Simulation summary

amorphous InGaZnO4 of low density (5.24 g/cm³), Zn atom (bonded to 4 O; 3.50 Å from the defect) at interstitial H (charge -1; as H on metal; nearest metals Zn at 1.8 Å, In at 1.9 Å, In at 2.8 Å, Ga at 2.8 Å and In at 3.1 Å) by LAK on r²SCAN geometries (remark: such values missed their lab check; a learned potential made the glass; usually not the lowest form at this charge) => C_Q(⁶⁷Zn) 19.8 MHz
Re in #194, vacant rhenium site at a basal (0001) fault of type I2 by r2SCAN => relaxation volume far from the fault -4.6 Å^3
one Ru atom on free-standing pristine monolayer 1H-WSe2, at 6% biaxial tension, where it lands, in a periodic sheet of 81 atoms by HSE06+rVV10 on r²SCAN+rVV10 geometries => HOMO energy relative to the vacuum level on the atom's side -5.08 eV, lowest unoccupied level relative to vacuum on the atom side -4.30 eV
4H-SiC, interstitial Co atom (Coᵢ), 4H polytype, charge +1, spin 1, about C3v symmetry, nucleus: C with 4 Si at 1.88 to 1.90 Å, 5.01 Å from the atom with the most spin, mean of 6 alike by r²SCAN on HSE06 geometries (remark: in a test radical the isotropic part was over 25% off the all-electron value) => ¹³C Fermi contact term a 1.83 MHz, dipolar part of the ¹³C hyperfine interaction, (A∥ − A_iso)/2 0.22 MHz
amorphous form of Ga₂O₃, Ga atom (bonded to 4 O; 3.79 Å from the defect) at an O vacancy (charge +2; the missing O was bonded to 2 Ga; nearest metals Ga at 2.4 Å, Ga at 2.7 Å, Ga at 3.0 Å, Ga at 3.3 Å and Ga at 3.5 Å) by LAK on r²SCAN geometries (remark: such values missed their lab check; a learned potential made the glass) => ⁷¹Ga QCC (C_Q) 19.8 MHz
single W adatom on one pseudomorphic layer of Zn grown on Cu(100) by RPBE (remark: not checked against measurements; the adatom is metastable, as it's lower once it enters or rearranges the surface; functionals disagree on its spin; the added element's arrangement is assumed) => exchange diffusion barrier with a surface atom 0.051 eV
AuAl₂ in #225, N hopping between interstitial positions by PBEsol + harmonic transition-state theory on rescaled r²SCAN geometries and vibrations (remark: not checked against measurements) => log10 diffusivity (m²/s, T = 100 °C) -11.5, log10 diffusivity (m²/s, T = 400 °C) -9.5, log10 diffusivity (m²/s, T = 800 °C) -8.6, activation energy for diffusion from the Arrhenius slope at 400 °C 0.33 eV, log10 of the diffusion pre-exponential factor D0 (m²/s) at 400 °C -7.0
gaseous AlMe2(NHMe), name: dimethyl(methylamido)aluminium by ωB97M-V//ωB97X-D3(BJ) => energy change on structural relaxation of the cation after vertical ionization -0.49 eV
monoclinic ZrO₂, space group P21/c, doped with lanthanum (18.8% of cation sites) and containing 4.69% compensating oxygen vacancies, fully relaxed, single Zr₂₆La₆O₆₁ SQS by r²SCAN+rVV10 (remark: not checked against measurements) => mean electronic dielectric constant 4.72
lone Ga atom on a substrate-free pristine 1T-HfSe₂ single layer, at the first-order saddle point of the penetration path by r²SCAN+rVV10 => magnitude of z relative to the sheet midplane 0.61 angstrom, Ga Bader charge 0.50 e, distance of closest approach between Ga and Se atoms 2.29 angstrom, distance of closest approach between Ga and Hf atoms 2.51 angstrom, deformation energy of the sheet 4.40 eV
attack of aqueous OH⁻ on SiGe beneath its native oxide (modeled by the Ge(OSiH₃)₂(SiH₃)-SiH₃ cluster) with rupture of the Ge–Si bond, microsolvated by 3 extra waters, 1 mol/L etchant, associative route by ωB97M-V/C-PCM//B3LYP-D4 (remark: this method missed its lab check; the change with temperature is unreliable; rough, as its top isn't a saddle; ωB97M-V's barriers for Ge and SiGe are far above those from measured etch rates) => log10(k_Eyring/s⁻¹) per bond at 80 °C with 1 mol/L etchant 1.7
a-SiO₂ with a surface OH coverage of 4.1 per nm², HfI4 adsorbed, 1.45 nm² supercell, gas pressure 10 Pa by transition-state theory on optB88-vdW//r²SCAN+rVV10 (remark: not checked against measurements; one patch of a glass that a learned potential made; the reference surface relaxed to a lower form; the slab has a lower form) => log10 of the equilibrium site occupancy (fraction of sites) by the intact molecule at 250 °C, neglecting reactions -2.4